MgHf2CoNi2Sb3 (P3m1); r²SCAN; magnetic moment per atom 0.00 μB/atom
NdAsSe (Pnma); r²SCAN (remark: 4f moments left out); magnetic moment per atom 0.00 μB/atom
zinc scandium titanium nitride ZnSc$_{8}$Ti$_{9}$N$_{18}$ (P-31m); r²SCAN; magnetic moment per atom 0.00 μB/atom
NaAlSi$_{7}$P$_{2}$ (P2$_{1}$/m); HSE06; magnetic moment per atom 0.00 μB/atom
Cs4TiSiAs4 (I222); r²SCAN; magnetic moment per atom 0.00 μB/atom
tungsten molybdenum nitride WMo$_{3}$N$_{6}$ (P6$_{3}$/mcm); r²SCAN; magnetic moment per atom 0.00 μB/atom
Na$_{3}$Pd intermetallic (Pnma); r²SCAN; magnetic moment per atom 0.00 μB/atom
(NF$_{3}$)(CF$_{4}$) (P2$_{1}$/m); r²SCAN+rVV10; magnetic moment per atom 0.00 μB/atom
tantalum molybdenum nitride Ta$_{3}$Mo$_{3}$N$_{4}$ (P4mm); r²SCAN; magnetic moment per atom 0.00 μB/atom
CuBe$_{4}$O$_{4}$F (R-3m); r²SCAN+U; magnetic moment per atom 0.00 μB/atom
scandium aluminum oxide ScAlO$_{3}$ (R3m); HSEsol; magnetic moment per atom 0.00 μB/atom
rutile MoO$_{2}$ (P4$_{2}$/mnm); r²SCAN+U; magnetic moment per atom 0.67 μB/atom
calcium tin selenide CaSnSe$_{2}$ (R-3m); r²SCAN+rVV10; magnetic moment per atom 0.00 μB/atom
chalcopyrite AgGaTe$_{2}$; r²SCAN+rVV10; magnetic moment per atom 0.00 μB/atom
Li2CN2 (I4/mmm); r²SCAN; magnetic moment per atom 0.00 μB/atom
Ba$_{2}$AsF (R-3m); r²SCAN; magnetic moment per atom 0.00 μB/atom
strontium platinum antimonide SrPtSb (P-6m2); r²SCAN+rVV10; magnetic moment per atom 0.00 μB/atom
zinc cobalt sulfide ZnCoS$_{2}$ (P-4m2); PBEsol; magnetic moment per atom 0.00 μB/atom
Fe3Al4Si (P4/mmm); PBEsol; magnetic moment per atom 0.00 μB/atom
CsRbPbSnBi2 (P212121); r²SCAN; magnetic moment per atom 0.00 μB/atom
TlCuCd2Sb2Se4S2 (I-4); r²SCAN; magnetic moment per atom 0.00 μB/atom
Ta6WMo5N8 (Pmm2); r²SCAN; magnetic moment per atom 0.00 μB/atom
Ti2Nb7Ag3Cd4 (P4/mmm); r²SCAN; magnetic moment per atom 0.00 μB/atom
huanzalaite (MgWO$_{4}$); r²SCAN; magnetic moment per atom 0.00 μB/atom